DFT results

With DFT (r2SCAN), we obtain for NiAs-type niobium(II) sulfide a volumetric mass density of 6.646 g/cm^3, a mean distance to the closest neighbouring atom of 2.524 angstrom, a unit-cell edge length a of 3.299 angstrom, a c lattice constant of 6.626 angstrom and an average nearest-neighbor distance at the 6-coordinate Nb site of 2.524 angstrom. Experiment gives NbS (P63/mmc) a = 3.32, c = 6.46 Å (NiAs type).
Calculations on InGaAlP$_3$ (Imm2) with DD-r2SCANH yield a computed band gap of 2.41 eV.
Calculations on Li$_2$NiO$_2$ (P$\bar{3}$m1) with DFT (PBEsol) yield a maximum atom-resolved spin moment of 1.532 μ_B.
With PET-OMAD-S (machine-learned potential), we obtain for CdSn$_4$SeTe$_4$ (I4mm) an atomic volume of 29.2 Å³/atom.
Calculations on InBi$_3$Ta$_4$O$_{16}$ (P1) with DFT (PBEsol) yield an E$_{form}$ of -2.30 eV/atom.
With DFT (r2SCAN), we obtain for ordered Ga$_{0.5}$Al$_{0.5}$As (Pmm2) an E$_{form}$ of -0.54 eV/atom.
With HSE12, we obtain for Mg$_2$AsH (R$\bar{3}$m) (constrained to the Mg$_2$PH lattice) a computed band gap of 2.47 eV.
Calculations on In8SnPb (C2/m) with r2SCAN+SOC yield an electronic DOS in a window of about ±0.2 eV centered on the Fermi energy of 0.425 states/eV per atom.
With SevenNet-0 (machine-learned potential), we obtain for CsInMo$_2$O$_8$ (P$\bar{3}$m1) (constrained to the RbInMo$_2$O$_8$ lattice) a wavenumber of the lowest-lying optical phonon at the Brillouin zone centre (negative if imaginary) of -64.72 1/cm.
With DFT (PBEsol), we obtain for elpasolite cesium lithium lanthanum chloride (Fm$\bar{3}$m) a computed band gap of 4.83 eV.
Calculations on aluminium nitride (AlN) (ε_[0001] = +1%, uniaxial) with DFT (r2SCAN) yield a wavenumber of the lowest-lying optical phonon at the Brillouin zone centre (negative if imaginary) of 246.9 1/cm, an average lattice thermal conductivity at 300 K of 315.0 W/(m K), an in-plane (⊥ c) lattice thermal conductivity at 300 K of 327.8 W/(m K), a lattice contribution to the c-axis thermal conductivity at 300 K of 289.4 W/(m K) and a Tr(κ$_L$)/3 at 300 K with zero isotopic mass variance of 315.4 W/(m K). When unstrained AlN (2H, P63mc) is measured, the thermal conductivity is 2.85 W/(cm K), or 285 W/(m K). When unstrained AlN (P63mc) is measured, the thermal conductivity is 285 W/(m K) (300 K) and the thermal conductivity is 180 W/(m K) (ceramic, sintered).
With hybrid DFT (HSE06), we obtain for Sr$_2$CoAuP (P4/mmm) an atomic volume of 27.3 Å³/atom.